- monoclinic ordered Hf₀.₅Zr₀.₅O₂ in No. 7, Zr vacancy (VZr), polar orthorhombic phase, Hf and Zr in alternate (001) planes, charge -1, spin 1/2, about C1 symmetry, nucleus: Hf with 7 O at 2.06 to 2.38 Å, 3.23 Å from the atom with the most spin: HSE06 hybrid DFT (remark: the state is in doubt; the isotropic part lacks core polarization) ¹⁷⁷Hf principal hyperfine coupling constant (smallest in magnitude) -5.05 MHz, intermediate-magnitude principal value of the ¹⁷⁷Hf hyperfine tensor -5.15 MHz, largest-magnitude principal value of the ¹⁷⁷Hf hyperfine tensor -5.49 MHz
- a-InGaZnO₄ at a low density of 5.53 g/cm³, O atom (bonded to 1 In, 1 Ga and 2 Zn; 3.45 Å from the defect) at an O vacancy holding one H (charge -1; as H on metal; the missing O was bonded to 2 In and 1 Ga; nearest metals In at 1.4 Å, In at 2.1 Å, Ga at 2.7 Å, Ga at 3.2 Å and Zn at 3.2 Å): r2SCAN meta-GGA (remark: such values missed their lab check; a learned potential made the glass; it may ionize in a larger cell; metals trap two of the electrons, and in HSE06 such forms are almost never as stable as charge +1) oxygen-17 quadrupolar coupling C_Q 3.20 MHz, quadrupolar asymmetry parameter η_Q 0.62
- O-transfer step from adsorbed HCO to the Rh(211) surface, HCO* → CH* + O*: r2SCAN+rVV10//rev-vdW-DF2 (remark: not checked against measurements; the slab's lower magnetic state isn't used) ΔE_r (each adsorbed species calculated separately) -0.35 eV
- P63mc ZnO containing 2.6×10²¹ cm⁻³ of Se_O substitutional defects (6.25% of O sites), neutral dopants arranged periodically, fixed undoped r2SCAN cell, without spin-orbit interaction: TASK on r2SCAN geometries (remark: not checked against measurements; the valence band edge is ill-defined) computed mean energy of the second-lowest impurity band in the gap (above the valence band edge) 0.32 eV, computed bottom of the second-lowest impurity band in the gap (above the valence band edge) -0.070 eV, computed top of the second-lowest impurity band in the gap (above the valence band edge) 0.64 eV, filling of the second-lowest impurity band in the gap 100 %, share on Se of the second-lowest impurity band in the gap 30 %, share on Se's neighbors of the second-lowest impurity band in the gap 26 %